Computed values

r²SCAN on HSE06 geometries run on rutile titanium dioxide in P4_2/mnm, molybdenum substitutional on titanium, charge +1, spin 1/2, about Cs symmetry, nucleus: O with 1 Mo at 1.96 Å and 2 Ti at 1.97 to 2.01 Å, 1.96 Å from the atom with the most spin, mean of 2 alike (remark: its structure isn't quite that of the measured centre) finished: C_Q(¹⁷O) = -1.49 MHz, net unpaired spin inside the atomic Voronoi polyhedron = 0.041 electrons
r²SCAN+rVV10 run on adsorbed palladium cluster of 3 atoms on single-layer MoSe2, no chemical reaction with the support (remark: this method missed its lab check) finished: total energy difference, heaped or upright configuration minus flat-lying configuration = 1.41 eV
PBE0-D3(BJ)//ωB97X-D3(BJ) run on gas-phase ion-pair formation e⁻ + La(NH2)(NEtMe)2 → La(NH2)(NEtMe)⁺ + NEtMe⁻ + e⁻ (remark: not checked against measurements) finished: thermochemical onset at 0 K = 7.46 eV
optB86b-vdW run on bilayer of MoSiGeN4 (N-Si-N-Mo-N-Ge-N from the bottom) on MoSiGeN4 (N-Ge-N-Mo-N-Si-N from the bottom) midway between AbBcBbA BaAcAaB and AbBcBbA CbBaBbC stacking, stacking listed bottom to top, anions in uppercase (remark: not checked against measurements) finished: stacking energy relative to AbBcBbA BaAcAaB = 39.16 meV per unit cell, vdW gap d_vdW (atomic plane to atomic plane) = 3.080 Å
optB88-vdW//rev-vdW-DF2 run on PF* → F* + P* on tetragonal MoSi2(110) (Mo/Si-terminated) (remark: the same calculation in rev-vdW-DF2 missed its lab check; the saddle is mainly another motion than the bond's breaking) finished: E_a from the adsorbed reactant = 0.15 eV
PBEsol ΔSCF on HSE06 geometries run on 4H-SiC with a nitrided SiO2 dielectric on its polar faces, Si atom (bonded to 2 O at 1.65 to 1.69 Å, 1 N at 1.76 Å and 1 C at 1.90 Å; 1.9 Å from the defect's centre; 2.1 Å into the amorphous SiO2 from the interface at the Si face (0001) of 4H-SiC) at an O vacancy (charge +1; spin moment 1 μB; 2.0 Å into the amorphous SiO2 from the interface at the Si face (0001) of 4H-SiC) in a stack (remark: atoms' shifts narrowly missed their lab check; one small model of the interface; the mean of any spin-split line; atoms move off their sites; the carrier is trapped on other atoms nearby; the frozen core made Si's shifts 12% too large in test molecules) finished: ΔBE (Si 2p, same atom, with defect minus without) = -0.43 eV
r²SCAN on r²SCAN+rVV10 geometries run on Si40O40N18C10H14 model of amorphous SiOCN with 11 at.% hydrogen, reaction Si-C + CH3OH → Si-OCH3 + H-C of one molecule with one Si-C bond, at one 1.98 Å Si–C bond chosen for both a low-energy transition state and a low-energy product, with the attacked Si bonded to 2 O, 1 N and 1 C and the leaving C bonded to 2 H and 2 Si at 97°, 109° and 140° to the bond (remark: the same calculation in r2SCAN+rVV10 missed its lab check on reaction energies; the glass is a bond-switching model) finished: net reaction energy E_rxn (reference: molecule in vacuum and empty glass matrix, negative values favorable) = -2.86 eV
r²SCAN run on ZrSi2 (zirconium disilicide) in Cmcm, freestanding 1.91 nm thick membrane with (110) surface orientation, made, 32-layer slab, Si-terminated on both sides, outermost Si–Si interlayer spacing 0.37 Å before relaxation, transport along [1-10] at 300 K (remark: not checked against measurements) finished: G_ball/W (ΔE_F = -0.2 eV) = 3.38 G₀/nm, G_ball/W (ΔE_F = -0.1 eV) = 3.94 G₀/nm, G_ball/W (ΔE_F = +0.1 eV) = 3.23 G₀/nm, G_ball/W (ΔE_F = +0.2 eV) = 3.48 G₀/nm